At the r2SCAN+rVV10 level, Ge4S5Te3 (P3m1, trigonal) shows a density of electronic states g(E) within roughly 0.4 eV on either side of the Fermi level of 0.371 states/eV per atom.